Relaxed structures from a DFT study of RuO4 adsorbed on bare cubic TaN(100), distorted

They can include metastable forms and reference structures, such as a clean host or a free molecule. Learned potentials proposed many of the starting structures, and made any amorphous part.

A slab (48 N and 48 Ta atoms), relaxed in rev-vdW-DF2 with the first 32 atoms held:
96
Lattice="12.4534 0 0 0 12.4534 0 0 0 22.0792" pbc="T T F"
N 0 0 5.018
N 3.113 0 5.018
N 6.226 0 5.018
N 9.339 0 5.018
Ta 1.557 1.557 5.018
Ta 4.67 1.557 5.018
Ta 7.783 1.557 5.018
Ta 10.897 1.557 5.018
N 0 3.113 5.018
N 3.113 3.113 5.018
N 6.226 3.113 5.018
N 9.339 3.113 5.018
Ta 1.557 4.67 5.018
Ta 4.67 4.67 5.018
Ta 7.783 4.67 5.018
Ta 10.897 4.67 5.018
N 0 6.226 5.018
N 3.113 6.226 5.018
N 6.226 6.226 5.018
N 9.339 6.226 5.018
Ta 1.557 7.783 5.018
Ta 4.67 7.783 5.018
Ta 7.783 7.783 5.018
Ta 10.897 7.783 5.018
N 0 9.339 5.018
N 3.113 9.339 5.018
N 6.226 9.339 5.018
N 9.339 9.339 5.018
Ta 1.557 10.897 5.018
Ta 4.67 10.897 5.018
Ta 7.783 10.897 5.018
Ta 10.897 10.897 5.018
Ta 2.952 0 7.166
Ta 9.174 0 7.169
N 4.655 1.382 7.156
N 10.88 1.38 7.155
N 1.572 1.733 7.16
N 7.801 1.734 7.158
Ta 3.276 3.114 7.168
Ta 9.508 3.114 7.17
N 1.571 4.494 7.16
N 7.8 4.493 7.157
N 4.655 4.845 7.157
N 10.881 4.847 7.155
Ta 2.951 6.226 7.167
Ta 9.175 6.227 7.169
N 4.654 7.608 7.157
N 10.88 7.606 7.155
N 1.572 7.96 7.16
N 7.8 7.961 7.158
Ta 3.276 9.34 7.168
Ta 9.508 9.34 7.169
N 1.571 10.721 7.159
N 7.799 10.719 7.157
N 4.655 11.072 7.157
N 10.88 11.074 7.155
Ta 0.114 0 7.256
Ta 6.345 0.001 7.253
Ta 6.111 3.113 7.253
Ta 12.334 3.113 7.251
Ta 0.114 6.227 7.256
Ta 6.344 6.227 7.253
Ta 6.11 9.339 7.254
Ta 12.334 9.34 7.251
Ta 1.469 1.503 9.27
Ta 7.698 1.515 9.268
Ta 4.752 1.596 9.265
Ta 10.977 1.582 9.264
Ta 4.752 4.631 9.266
Ta 10.978 4.644 9.264
Ta 1.47 4.723 9.27
Ta 7.698 4.713 9.268
Ta 1.469 7.73 9.269
Ta 7.698 7.74 9.268
Ta 4.753 7.822 9.266
Ta 10.979 7.809 9.265
Ta 4.753 10.859 9.265
Ta 7.699 10.941 9.268
Ta 10.98 10.871 9.265
Ta 1.47 10.95 9.269
N 3.105 0.001 9.429
N 9.328 0.001 9.434
N 3.123 3.114 9.419
N 9.353 3.114 9.421
N 3.105 6.226 9.429
N 9.327 6.227 9.433
N 3.122 9.34 9.42
N 9.354 9.34 9.42
N 6.184 0.001 9.69
N 12.411 0.001 9.711
N 0.038 3.113 9.666
N 6.269 3.114 9.684
N 6.184 6.227 9.691
N 12.41 6.226 9.711
N 0.039 9.34 9.667
N 6.269 9.341 9.682
